compound; symmetry; theory; result
Cs2CuBeF6; P21/m, monoclinic; r²SCAN; volume 21 Å³/atom
ScCoSn; Pnma, orthorhombic; r²SCAN; magnetic moment 0.0 μB/atom